A Pd_Rh center in tetragonal RhPtCu6 (P4/mmm, #123) (substituted fraction x = 1/4) was studied in r²SCAN, where its density of states within about 0.4 eV of the Fermi energy equals 0.601 states/eV per atom.
Within HSE, tetragonal Y2CuO4 (I4/mmm, #139) is found to have a theoretical bandgap of 0.00 eV.